Simulation summary

r2SCAN+rVV10 predicts that the band of the bend of OH bonded to three La (mixed with the bend of OH bonded to Hf and two La; the 3rd highest in wavenumber of 3 such; 6 modes per cell) at the reacting site after the step O-H* + HfCl4 → O-HfCl3* + HCl on hydroxylated hexagonal La2O3(0001) surface with 10.0 OH/nm² (A_cell = 1.2 nm²) (remark: not checked against measurements; one of several forms of this termination; the product may have lower forms; less sure, as it couples to atoms that were held) has a surface-normal component of the infrared intensity per cell of 7.0 km/mol.
r2SCAN+rVV10//rev-vdW-DF2 gives the reaction Zr(MeCp)2(CH3)* → Zr(MeCp)2* + CH3* on Si-terminated ZrSi2(021) (axes c < a < b) (remark: this method puts whole depositions too far uphill) an energy change of the surface reaction, each species adsorbed on its own of -1.22 eV.
r2SCAN with half a core hole gives an O atom (neighbours Ga at 2.03 Å (which has 5 O), Zn at 2.03 Å (4 O), Zn at 2.07 Å (4 O), Zn at 2.12 Å (4 O)) in amorphous gallium zinc oxide with an atomic Ga:Zn ratio of 1:5 (defect-free, melt-quenched sample 6, broadened by 1 eV, energy scale aligned to the experimental peak of ZnO) (remark: not checked against measurements; a learned potential made the glass) a σ_peak (O K-edge absorption, 1st of 2 peaks) of 1.30 Mb and a σ_peak (O K-edge, 2nd of 2 peaks) of 0.68 Mb.
rev-vdW-DF2 predicts that the band of the Si-H stretch of SiH bonded to three Si (one mode per cell) at the reacting site after the step GeH3CH3(g) → GeH2CH3* + H* (at the two atoms of one dimer (bare Si and bare Si)) on clean (2 × 1) Si(001) surface (A_cell = 2.4 nm²) (remark: not checked against measurements; the product may have lower forms) has a surface-normal component of the infrared intensity per cell of 12 km/mol.
transition-state theory on r2SCAN+rVV10 predicts that the reaction Si-O + HCl → Si-Cl + H-O of one molecule with one Si-O bond in low-density amorphous form of SiO2 (single typical site: bond length 1.63 Å, Si under attack with 4 O neighbors, departing O with 2 Si neighbors and a bond angle of 127°) (remark: not checked against measurements; the glass is a bond-switching model; rough, as the saddle's unstable mode wasn't resolved; no tunnelling or back reaction) has a common logarithm of the preexponential factor A in s⁻¹ (T = 25 °C, zero-point contribution included) of 10.4, a log10 rate coefficient (s⁻¹, molecule already at the bond, 400 °C) of -4.4, a base-10 logarithm of the per-bond reaction rate in s⁻¹ under equilibrium with the gas phase (p = 1 bar, T = 400 °C) of -8.2, a common logarithm of the preexponential factor A in s⁻¹ (T = 400 °C, zero-point contribution included) of 11.0, a log10 rate coefficient (s⁻¹, molecule already at the bond, 900 °C) of 2.3 and a base-10 logarithm of the per-bond reaction rate in s⁻¹ under equilibrium with the gas phase (p = 1 bar, T = 900 °C) of -2.4.
harmonic transition-state theory on rev-vdW-DF2 gives the reaction Al(iPr-amd)I* → Al(iPr-amd)* + I* on Al/Cu-terminated θ-CuAl2(101) (iPr-amd: N,N'-diisopropylacetamidinate) (remark: this method missed its lab check on barriers) a 200 °C forward rate constant, log10(k/s⁻¹) of 12.9, a 300 °C forward rate constant, log10(k/s⁻¹) of 13.1, a 400 °C forward rate constant, log10(k/s⁻¹) of 13.1 and a base-10 logarithm of the per-site reverse rate constant in s⁻¹ at 300 °C and unit coverages of 12.5.
ωB97X-D3(BJ) predicts that the product complex of the gas-phase ligand exchange TaH3I2 + AlH3 → TaH4I + AlH2I (singlet) has an Al-I internuclear distance for the bond formed in going from reactants to products of 2.54 Å and a Mayer bond index of the Al-I bond that the reaction creates of 0.88.
r²SCAN predicts that (111) cleavage through a layer of substitutional La on Rh sites in Rh (Fm-3m) (La areal density 4.0 nm⁻², i.e. 1 per 4 in-plane primitive cells, uncharged cell, interlayer spacing 2.19 Å at the cut) (remark: r2SCAN probably overstates the clean faces' magnetism) has a rigid decohesion energy at an opening of 2.2 Å of 3.210 J m-2 and an unrelaxed cleavage energy at full separation of 3.553 J m-2.
DD-r2SCAN gives Si(Ge)–Ga(Ge) in rutile GeO2 (P4_2/mnm) (energetically preferred configuration in each charge state) (remark: not checked against measurements) an Ω_rel for q = -1 with E_F at the valence-band maximum of -1.4 Å3, a relaxation volume (charge state -1, electron reservoir at the CBM) of -9.7 Å3, a change in formation energy per unit tensile biaxial strain in the (001) plane for charge state -1 with the Fermi level at the valence band maximum of 19 meV/% and a dE^f/dε under [100] uniaxial tension, charge state -1, E_F = E_V of 5 meV/%.
r2SCAN ΔSCF on HSE06 geometries predicts that an O atom (bonded to 2 Hf at 2.08 to 2.22 Å and 1 Zr at 2.11 Å; 4.0 Å from the defect's centre; 4.6 Å into the orthorhombic Hf0.5Zr0.5O2 from the interface) at interstitial H (charge -1; 4.2 Å into the orthorhombic Hf0.5Zr0.5O2 from the interface) in a stack of amorphous SiO2 with an orthorhombic Hf0.5Zr0.5O2(100) overlayer (remark: atoms' shifts narrowly missed their lab check; one small model of the interface; the alloy is an ordered stand-in) has an O 1s BE shift with respect to the mean line of pristine o-Hf0.5Zr0.5O2 of -0.45 eV.
LDA on r2SCAN+rVV10 geometries predicts that an isolated slab with 6 metal-atom layers built from bulk ferroelectric Pca21 Hf0.5Zr0.5O2 in the (001) orientation (polarization along c, alternating Hf and Zr planes, 1×2 surface cell, 2 × (OH⁻ on +P, H⁺ on −P), 2 Dy on Hf sites and 1 O vacancy per 53 Å² cell, dopants in the surface cation layer on the −P side) (remark: not checked against measurements; includes a lasting rearrangement of the host) has an E_sol(Dy) per Dy, bixbyite Dy2O3 absorbed, monoclinic HfO2 expelled of -0.472 eV per Dy.
r²SCAN gives a Ga dangling bond (backed by two As and one O) with added SH near the interface of Al2O3 on cation-terminated In0.5Ga0.5As(001) (depth 0.4 Å in In0.5Ga0.5As from interface 1, upper cation-terminated In0.5Ga0.5As(001)/Al2O3 interface) (remark: one site in one model; the site was built around H, so may be tight; a lower structure may be missing; not checked against measurements) a passivation reaction energy (negative if exothermic) exchanging atoms with orthorhombic S8 and H2 molecules (Fermi level at mid-gap of In0.5Ga0.5As) of -1.24 eV and a passivation energy E_pass (H2S in, 1/2 H2 out, negative = exothermic) at midgap Fermi level of In0.5Ga0.5As of -0.96 eV.
HSE gives Na(Mg)–N(O) in rock-salt MgO (energetically preferred configuration in each charge state) (remark: the supercell may bias an open shell's anisotropy; not checked against measurements) a lowest of the three principal elastic dipole components, charge +3, Fermi level pinned to the VBM (positive = lattice dilation) of 19.4 eV, a middle eigenvalue of the elastic dipole tensor, charge state +3, E_F at the valence band maximum (positive for lattice expansion) of 25.1 eV and a P_1 in the +3 charge state for E_F = E_v (elastic dipole principal values ordered P_1 ≥ P_2 ≥ P_3, positive for dilatation of the crystal) of 35.3 eV.
PW6B95-D3(BJ)//ωB97X-D3(BJ) gives the gas-phase abstraction Si(CH3)3(N(CH3)2) + CF3 → Si(CH3)3(N(CH2)(CH3)) + CHF3 (remark: the same calculation in ωB97M-V missed its lab check on activation energies) a ΔH‡ (298 K, doublet path, vs. separated reactants) of -0.9 kJ/mol.
CCSD(T)//ωB97X-D3(BJ) gives the silylation channel of the gas-phase SiH2I2 + SiH2Cl2 reaction leading to SiHCl2SiHI2 + H2 (remark: not checked against measurements) a Δ_rH(298 K) of 6.5 kJ/mol.
HSE06 on r2SCAN geometries gives an O atom (of a hydroxyl; neighbours Ga at 1.85 Å (which has 5 O), Ga at 2.01 Å (6 O); H at 1.003 Å; 1.0 Å from the defect) at interstitial H (charge -1; as a hydroxyl; nearest metals Ga at 2.4 Å, Ga at 2.5 Å, Ga at 2.7 Å, Ga at 3.3 Å and Ga at 3.3 Å) in amorphous Ga2O3 (remark: such values missed their lab check; a learned potential made the glass; metals trap two of the electrons; includes a lasting rearrangement of the glass; the sign means little, as η is near 1) a C_Q(¹⁷O) of 5.38 MHz and an electric field gradient asymmetry parameter of 0.90.